DFT results

## LiNb2O5 (P-1), no spin
r2SCAN results
density ρ: 5.02 g/cm³
cohesive energy per atom: 6.31 eV atom⁻¹
electronic density of states at the Fermi level N(EF): 0.175 per eV per atom

## yttrium indium sulfide Y3InS6 (R3, no. 146)
r2SCAN results
density ρ: 3.87 g/cm³
formation energy ΔEcp relative to the most competing phases: 46 meV per atom
cohesive energy per atom: 5.20 eV atom⁻¹

## Gd3ONSe2 (C2/m, no. 12)
r2SCAN results
density ρ: 7.30 g/cm³
formation energy ΔEcp relative to the most competing phases: 1 meV per atom
cohesive energy per atom: 6.04 eV atom⁻¹

## CaBeO2 (P3121)
r2SCAN results
density ρ: 3.21 g/cm³
formation energy ΔEcp relative to the most competing phases: 33 meV per atom
cohesive energy per atom: 5.96 eV atom⁻¹

## body-centered orthorhombic BeH2
r2SCAN results
density ρ: 0.78 g/cm³
formation energy ΔEcp relative to the most competing phases: -90 meV per atom
cohesive energy per atom: 2.91 eV atom⁻¹
measured: BeH2 (amorphous): density 0.65 g/cm³ (298 K)

## rubidium copper iodide Rb5CuI4 (I4/mmm, no. 139)
r2SCAN+rVV10 results
density ρ: 3.47 g/cm³
formation energy ΔEcp relative to the most competing phases: 146 meV per atom
cohesive energy per atom: 2.63 eV atom⁻¹

## HfSnSi4O12 (C2/c)
r2SCAN results
density ρ: 4.33 g/cm³
formation energy ΔEcp relative to the most competing phases: 71 meV per atom
cohesive energy per atom: 6.37 eV atom⁻¹

## yttrium nickel telluride Y7Ni2Te2 (Imm2, no. 44)
r2SCAN results
density ρ: 5.62 g/cm³
formation energy ΔEcp relative to the most competing phases: -1 meV per atom
cohesive energy per atom: 4.62 eV atom⁻¹
electronic density of states at the Fermi level N(EF): 0.67 per eV per atom